Zn5SSe2Te2 (Cm) was studied in DFT-PBE, where its electron effective mass equals 0.09 electron masses.
Within rVV10, a sheet of MoO3-II (P21/m) (1 layer) is found to have an electron effective mass of 0.66 electron masses.